{"formula": "cubic PbCdLi₂", "sg": "F-43m", "case": "r2SCAN-optimized geometry", "xc": "PBEsol + Boltzmann transport with a constant mean free path", "remark": "the same calculation in r2SCAN missed its lab check; the lattice has imaginary phonons at 295 K in one or more functionals", "initial slope dρ_H/dB of the ordinary Hall resistivity at 295 K (negative if electron-like) [×10⁻¹⁰ m³/C]": -7.91}
{"formula": "otherwise H-passivated Si(001)-(2×1) surface", "case": "band of the symmetric Ge-Si stretch of Si bonded to two Cl and two Ge (mixed with the symmetric Si-Cl stretch of Cl bonded to Si; motion of the slab's own bonds; one mode per cell) at the reacting site after the step SiCl2(g) → SiCl2* (at the two atoms of one dimer (bare Ge and bare Ge)), simulation cell of 2.4 nm²", "xc": "r2SCAN+rVV10", "remark": "the product may have lower forms; less sure, as it couples to atoms that were held", "wave number (harmonic) [cm-1]": 304}
{"formula": "monoclinic ZrO2", "sg": "P21/c", "case": "interstitial H, charge -1, atom: O with 4 Zr at 2.10 to 2.32 Å, 2.2 Å from the defect", "xc": "HSE06 ΔSCF on r2SCAN geometries", "remark": "such values missed their lab check", "O 1s core-level shift relative to the same site in the perfect crystal [eV]": -0.53, "O 1s binding energy minus its site-averaged value in the defect-free lattice [eV]": -0.28}
{"formula": "the reaction C2H2* → 2 CH* on Rh(211)", "xc": "harmonic transition-state theory on RPBE//rev-vdW-DF2", "remark": "a much lower path may exist", "base-10 logarithm of the forward reaction rate constant in s⁻¹ at 200 °C": 2.2, "base-10 logarithm of the forward reaction rate constant in s⁻¹ at 300 °C": 4.1, "base-10 logarithm of the forward reaction rate constant in s⁻¹ at 400 °C": 5.4, "log10 of the backward rate constant in site⁻¹ s⁻¹ at 300 °C and unit coverages": 1.1, "log10 of the reactive sticking coefficient at 300 °C": 0.0}
{"formula": "hydroxylated α-Al2O3(0001), with 15.3 bridging OH per nm², after adsorbing 4.4 HCl per nm²", "case": "1.37 nm² cell", "xc": "HSE06//r2SCAN+rVV10", "highest occupied energy level in the top half of the slab with respect to vacuum [eV]": -8.92, "E_CBM − E_vac for the slab's top half [eV]": -1.86}
{"formula": "tetragonal Al₃Ru₂", "sg": "I4/mmm", "case": "antisite mixing between the sublattices, degree of long-range order η = 0.50, 1 for perfect order, 0 for a random alloy, no lattice vibrations, isotropic average", "xc": "PBEsol + Kubo-Greenwood", "remark": "not checked against measurements; run without spin, though such a defect may be magnetic; a cell changed shape, which a film might not allow", "ρ_0 [μΩ cm]": 238}
{"formula": "quartz (silica)", "sg": "P3₂21", "case": "Ga–C defect pair (Ga_Si–C_Si), charge 0, spin 1/2, about C1 symmetry, nucleus: Ga with 4 O at 1.77 to 1.95 Å, part of the defect, 3.55 Å from the atom with the most spin", "xc": "DD-PBE0 on HSE06 geometries", "remark": "the isotropic part lacks core polarization", "A_iso(⁶⁹Ga) [MHz]": 0.05, "dipolar hyperfine coupling T(⁶⁹Ga) (A∥ = A_iso + 2T) [MHz]": 0.40}
{"formula": "TaF₅ over Ru(0001) partly covered by a (2×2) O adlayer of one-quarter monolayer in hcp threefold hollows", "case": "not dissociated, surface concentration 0.99E14 cm-2", "xc": "rev-vdW-DF2", "remark": "not checked against measurements; counts from the monomer, though the vapour can be largely dimers", "ΔE_ads (negative means binding) [eV]": -1.24}
{"formula": "gas-phase MoFCl₄ fragmenting into MoFCl₃ and atomic chlorine", "xc": "ωB97M-V//ωB97X-D3(BJ)", "remark": "not checked against measurements", "BDE at 0 K [eV]": 1.93}
{"formula": "Σ3 (11-1)/(-1-15)[1-10] asymmetric tilt grain boundary in fluorite NiSi2", "xc": "DFT (PBEsol)", "remark": "not checked against measurements; the cut leaves faces that lie above the crystal's plain ones", "ideal work of separation [J/m^2]": 2.61}
{"formula": "one W adatom on freestanding intact graphene with the in-plane lattice expanded by 2% biaxially", "xc": "RPBE on r2SCAN+rVV10 geometries", "remark": "not checked against measurements; assumes that the spin changes freely", "ΔE‡ for passage through the sheet, relative to the landing site [eV]": 4.96}
{"formula": "isolated Rh⁰–Ta⁰ atom pair", "case": "lowest electronic state found, classical scattering, repulsive part of the potential, vs. center-of-mass energy", "xc": "scalar-relativistic ωB97M-V", "remark": "not checked against measurements", "momentum transfer cross-section σ_mt at a collision energy of 100 eV [Å²]": 4.71, "momentum transfer cross-section σ_mt at a collision energy of 300 eV [Å²]": 3.21, "momentum transfer cross-section σ_mt at a collision energy of 1000 eV [Å²]": 1.93, "momentum transfer cross-section σ_mt at a collision energy of 3000 eV [Å²]": 1.09}
{"formula": "gaseous CH3CH2OSi(CH2CH2CH2)(OCH2CH3)2", "xc": "ωB97M-V//ωB97X-D3(BJ)", "remark": "not checked against measurements", "AEA with rearrangement upon electron attachment [eV]": 1.31}
{"formula": "one Mo atom on a free-standing pristine WSe₂ monolayer with the trigonal prismatic 1H structure", "xc": "HSE06+rVV10 on r2SCAN+rVV10 geometries", "remark": "the same calculation in r2SCAN+rVV10 missed its lab check", "saddle-point energy for permeation relative to the free atom [eV]": 0.64}
{"formula": "anatase cell of 8 TiO₂ units in which aluminum replaces 2 of the titanium atoms and 1 oxygen atom is missing", "case": "one quasi-random supercell, fully relaxed lattice, P-1 symmetry, parent anatase axes a ≤ b, monodomain response at 0 K and fixed strain", "xc": "DFT (PBEsol)", "remark": "the same calculation in r2SCAN+rVV10 missed its lab check; the anatase cell is partly reconstructed", "minimum principal static relative permittivity": 14.4, "intermediate principal static dielectric constant": 19.7, "largest eigenvalue of the static dielectric tensor": 24.0}
{"formula": "the gas-phase dissociative electron attachment e⁻ + POF3 → POF2⁻ + F", "xc": "B2GP-PLYP-D3(BJ)//ωB97X-D3(BJ)", "remark": "not checked against measurements", "thermodynamic threshold energy at 0 K [eV]": 2.76}
{"formula": "one adsorbed Mo atom on a (110)-oriented W substrate compressed by 1.5% along both in-plane directions", "xc": "r2SCAN+rVV10", "remark": "this method missed its lab check on metal adatoms", "adsorption energy relative to the free atom (negative = bound) [eV]": -5.243}
{"formula": "Si-terminated tetragonal MoSi₂(112) surface with one Si atom at 2.5 Å depth replaced by Rh", "xc": "rev-vdW-DF2", "remark": "this method missed its lab check on pure metals", "substitution energy E_sub (Rh on the Si site, elemental solid reference states) [eV]": 1.54, "segregation energy ΔE_seg referenced to a like site 4.4 Å beneath the surface (negative values favour this site) [eV]": -0.80}
{"formula": "polar orthorhombic (Pca21) ZrO2 with Ca on 3.12% of the cation sites and compensating vacancies on 1.56% of the O sites", "case": "clamped to the polar phase's (001) plane at +3% biaxial strain, in its own lowest orientation, one quasi-random Zr31CaO63 cell", "xc": "r2SCAN+rVV10", "CN_eff(Ca)": 5.9, "mean bond distance of Ca to its bonded neighbours [Å]": 2.327, "CN_eff(Zr)": 6.4, "mean bond distance of Zr to its bonded neighbours [Å]": 2.151, "CN_eff(O)": 3.3, "mean bond distance of O to its bonded neighbours [Å]": 2.153}
{"formula": "β-Si₃N₄(0001) surface with 6.0 NH₂/nm² and 6.0 NH/nm²", "case": "reaction N-Hf(NH2)(NMe2)2* + NH3 → N-Hf(NH2)2(NMe2)* + HNMe2 (co-reactant's ligand exchange; following N-H* + Hf(NMe2)4 → N-Hf(NMe2)3* + HNMe2 and then N-Hf(NMe2)3* + NH3 → N-Hf(NH2)(NMe2)2* + HNMe2; the grafted Hf is bonded to one NH and one NH2 of the surface), surface supercell of 1.50 nm²", "xc": "transition-state theory on ωB97M-V//r2SCAN+rVV10", "remark": "r2SCAN+rVV10 missed its lab check on barriers; the products lie above the transition state", "log10 of the rate in s⁻¹ per unoccupied site for gas-phase reactant at 1 Torr crossing the barrier at 100 °C": -2.1, "log10 of the rate in s⁻¹ per unoccupied site for gas-phase reactant at 1 Torr crossing the barrier at 200 °C": -1.2, "log10 of the rate in s⁻¹ per unoccupied site for gas-phase reactant at 1 Torr crossing the barrier at 300 °C": -0.6, "log10 of the rate in s⁻¹ per unoccupied site for gas-phase reactant at 1 Torr crossing the barrier at 400 °C": -0.1, "log₁₀ of the first-order rate constant for reaction from the adsorbed state, in s⁻¹, at 100 °C": 2.4, "log₁₀ of the first-order rate constant for reaction from the adsorbed state, in s⁻¹, at 200 °C": 4.7}
{"formula": "*CH₃NH₂ → *CH₂NH₂ + *H on Al₃Ta(110) (Al-terminated)", "xc": "harmonic transition-state theory on RPBE//rev-vdW-DF2", "remark": "a lower minimum than the products' lies just after the saddle", "log10 of the backward rate constant in site⁻¹ s⁻¹ at 300 °C and unit coverages": 2.7}
{"formula": "distorted cubic TaN(100), bare, with adsorbed GaCl₃", "case": "coverage 0.65 per nm², reacted: split into GaCl2 (on Ta) and Cl (on Ta), 1 Ga-Cl bond opened", "xc": "r2SCAN+rVV10", "remark": "this method missed its lab check; the thin slab distorts; counts from the monomer, though the vapour can be largely dimers; the surface is metastable, as it has a lower form; other products may be lower", "energy change on reactive adsorption of the gas-phase molecule (negative if exothermic) [eV]": -4.52}
{"formula": "freestanding (111)-oriented HfO₂ thin film 5 cation layers thick, cut from the ferroelectric orthorhombic Pca2_1 phase", "case": "in-plane lattice biaxially strained by +3%, c is the polar axis, negative face decorated with H⁺ and positive face with OH⁻, each at 1 per 48 Å²", "xc": "r2SCAN+rVV10", "remark": "not checked against measurements", "bulk stress σ_xx at the same strain (x along the 7.32 Å in-plane cell edge, tension positive) [GPa]": 9.93, "bulk in-plane stress normal to the 7.32 Å cell axis at the film's strain (negative if compressive) [GPa]": 9.89, "σ_12 magnitude for bulk material strained to match the film (axis 1 along the 7.32 Å cell edge, axis 2 in-plane) [GPa]": 1.19, "in-plane surface stress τ in the direction of the 7.32 Å cell vector (positive in tension) [N/m]": 3.46, "surface stress ⊥ 7.32 Å cell edge (+ tensile, − compressive) [N/m]": 1.90, "magnitude of the surface shear stress along the 7.32 Å cell edge [N/m]": 0.49}
{"formula": "zircon-type hafnium silicate", "case": "P atom occupying a Si lattice site, charge -2, spin 1/2, about C1 symmetry, nucleus: O with 1 Si at 1.67 Å and 2 Hf at 2.10 to 2.12 Å, 2.72 Å from the atom with the most spin", "xc": "HSE06 hybrid DFT", "remark": "this charge is never the stable one", "isotropic ¹⁷O HFCC [MHz]": -17.5, "anisotropic ¹⁷O hyperfine coupling constant b (A∥ = a + 2b) [MHz]": -1.98, "e²qQ/h for ¹⁷O [MHz]": -2.35, "quadrupole asymmetry parameter": 0.44, "spin density integrated over the atom's Voronoi cell [electrons]": 0.014, "l = 0 projected spin population in the atom's PAW sphere [electrons]": 0.002}
{"formula": "CC(O)CHC(C)O* → CC(O)CHCO* + C* on Mo(111)", "xc": "RPBE//rev-vdW-DF2", "forward activation barrier from the adsorbed reactant [eV]": 0.82}
{"formula": "clean Si(001)-2x1, one P in the nearest non-bonded like site of the top layer", "case": "reaction PH3(g) → PH2* + H* (dissociative adsorption) at the two atoms of one dimer (bare Si and bare Si), surface supercell of 2.36 nm²", "xc": "transition-state theory on rev-vdW-DF2//r2SCAN+rVV10", "remark": "r2SCAN+rVV10 missed its lab check on barriers; the adsorbed state is at another site", "log₁₀ of the first-order rate constant for reaction from the adsorbed state, in s⁻¹, at 400 °C": 7.6, "log₁₀ of the first-order rate constant for reaction from the adsorbed state, in s⁻¹, at 600 °C": 8.7, "log₁₀ of the first-order rate constant for reaction from the adsorbed state, in s⁻¹, at 800 °C": 9.4, "log₁₀ of the first-order rate constant for reaction from the adsorbed state, in s⁻¹, at 1000 °C": 9.9}
{"formula": "SiClI₃(ads) → SiI₃(ads) + Cl(ads) on Ni-terminated δ-Ni₂Si(100) (axes b < a < c)", "xc": "r2SCAN+rVV10//rev-vdW-DF2", "remark": "not checked against measurements", "ΔE_r (each adsorbed species calculated separately) [eV]": -1.60}
{"formula": "Zr4NiP", "sg": "P4/mcc", "case": "r2SCAN structure", "xc": "PBEsol + Boltzmann transport with a constant mean free path", "remark": "not checked against measurements", "orbital contribution to the transverse MR ratio (3-axis avg., B·λ = 100 T·nm) [%]": 5.2, "orbital contribution to the transverse MR ratio (3-axis avg., B·λ = 1000 T·nm) [%]": 110, "ordinary (orbital) longitudinal magnetoresistance averaged over three axes at a field–mean-free-path product of 100 T nm [%]": 2.0, "ordinary (orbital) longitudinal magnetoresistance averaged over three axes at a field–mean-free-path product of 1000 T nm [%]": 24}
{"formula": "clean RuAl(110)", "case": "surface Ru atom (bonded to H, 6 Al and 4 Ru, and to Si of the adsorbate; 0.1 Å above the adsorbate-free surface's top heavy atom) beside reacted SiH2I2 (split into SiH (on Ru), H (on Ru), I (on Ru) and I (on Al and Ru)), at a coverage of 1.00/nm²", "xc": "r2SCAN on r2SCAN+rVV10 geometries", "remark": "other products may be lower", "ground-state Bader charge of Ru [e]": -1.95, "Bader charge of Ru with the core hole (hole charge included) [e]": -1.78}
{"formula": "surface reaction Ir(CH₃NC(CH₃)NCH₂)_ads → Ir_ads + CH₃NC(CH₃)NCH₂_ads on Ir(111)", "xc": "rev-vdW-DF2", "stretched Ir-N bond length in the TS geometry (bond breaking) [Å]": 2.30, "transition-state imaginary-mode wavenumber with immobile slab atoms, sign dropped [cm-1]": 45, "total net Bader charge of the adsorbed species in the TS geometry [e]": -0.31, "ΔZPE‡ (forward) [eV]": -0.01}
{"formula": "amorphous In-Ga-Zn oxide (In:Ga:Zn = 1:1:2)", "case": "H atom (neighbours Ga at 1.55 Å (which has 3 O), Zn at 1.97 Å (4 O); nearest O at 2.44 and 2.79 Å) at an O vacancy holding one H (charge -1; as H on metal; the missing O was bonded to 2 Ga and 1 Zn; nearest metals Ga at 1.6 Å, Zn at 2.0 Å, In at 3.0 Å, Zn at 3.2 Å and Zn at 3.4 Å)", "xc": "HSE06 on r2SCAN geometries", "remark": "such values missed their lab check, which had only other elements; a learned potential made the glass; it may ionize in a larger cell; metals trap two of the electrons, and in HSE06 such forms are almost never as stable as charge +1; includes a lasting rearrangement of the glass", "C_Q(²H) [MHz]": 0.080, "η (EFG)": 0.11}
{"formula": "InGaZnO4 (R3m) with Nb on 6.25% of the Zn sites (7.7×10²⁰ cm⁻³)", "case": "crystal with Ga and Zn in separate layers, periodic array of neutral dopants, at the undoped r2SCAN lattice", "xc": "r2SCAN meta-GGA", "remark": "not checked against measurements", "mean lattice strain Δa/a on cell relaxation [%]": 0.319, "relative change in lattice parameter c on relaxing the cell [%]": 0.441, "basal-plane strain upon cell relaxation [%]": 0.258, "Δa/a per unit doping concentration [Å3]": 4.16, "calculated bandgap shift caused solely by the dopants' lattice strain [eV]": -0.040}